formula, space group, method, quasi-static Q_LSPR (−ε1/ε2) at 633 nm, reflectivity at 633 nm [%], solar absorptance of a flat surface [%], visible light transmittance of a film 10 nm thick [%]
Bi2Ti2S5, P-3m1, r2SCAN+D4, 0.00, 49, 46, 27